Simulation summary

formula & space group & system & theory & shortest Ti–N bond length, q = +4 [Å] & shortest Ti–N bond length, q = +3 [Å] & shortest Ti–N bond length, q = +2 [Å] & shortest Ti–N bond length, q = +1 [Å] & shortest Ti–Ga bond length, q = 0 [Å] & shortest Ti–Ga bond length, q = -2 [Å] \\
\hline
ordered Ga0.125Al0.875N & Cm & titanium in an interstitial position (Ti_i), atomically ordered alloy & HSE06 & 1.79 & 1.83 & 2.01 & 2.12 & 2.23 & 2.05 \\